DFT results

crystal; symmetry; system; method; remark; result
cubic Ir₇Sn; Fm3̄m; -; SevenNet-0 (machine-learned potential); without LO-TO splitting; maximum zone-center phonon frequency (no LO-TO splitting) 138 1/cm
monoclinic Hg₆S₂SeTe₃; C2/m; -; HSE06; -; theoretical energy gap 0.0 eV
fcc Ir; Fm3̄m; +1.5% shear deformation between [110] and [001]; PET-OMat-S (machine-learned potential); -; "E_strained − E_unstrained 2.542 meV/atom; shearing stress (τ) 3.761 GPa"
tetragonal FeCo₅Li₂; I4/mmm; [100] axis strained uniaxially by -2.4%; r2SCAN; -; magnetization M 1.4 μB per atom
TiV2Fe; Immm; -; PBEsol; -; "transverse sound velocity v_t of the polycrystalline aggregate 3.623 km/s; θ_D from the mean sound velocity 517.0 K"
trigonal GaAl₂As₃; P3m1; -; GLLB-SC; -; hole eff. mass (directional harmonic avg.) 0.211 mₑ
orthorhombic AgCu₂; Cmcm; +3% shear deformation between [100] and [010]; HSE06; -; "near-Fermi-level density of states (DOS, window half-width ≈ 0.2 eV) 0.244 states/eV per atom; E_strained − E_unstrained 1.496 meV/atom; shearing stress (τ) 1.251 GPa"
tetragonal Li₂GeCl₄; I4/mmm; with the lattice vectors of Li₂GeBr₄; LDA; -; hole eff. mass (directional harmonic avg.) 0.294 mₑ